When H-phase Ti2CS (r2SCAN lattice parameters and atomic positions) is calculated with HSE06 + Boltzmann transport with a constant mean free path (remark: the same calculation in r2SCAN missed its lab check), the apparent carrier concentration from the magnitude of the mean Hall coefficient at 295 K is 0.351 ×10²² cm⁻³ and the μH/λ at 295 K (mean free path λ in nm) is 5.95 cm2/V·s.

We ran r2SCAN + SOC + Boltzmann transport with a constant mean free path on WAs2 (C2/m) (structure optimized with r2SCAN, axes chosen so that a > c > b) (remark: the same calculation in r2SCAN missed its lab check; so anisotropic that a polycrystal's value can lie far from the mean) and found that its apparent carrier concentration from the magnitude of the mean Hall coefficient at 295 K is 5.94 ×10²² cm⁻³ and its μH/λ at 295 K (mean free path λ in nm) is 0.401 cm2/V·s.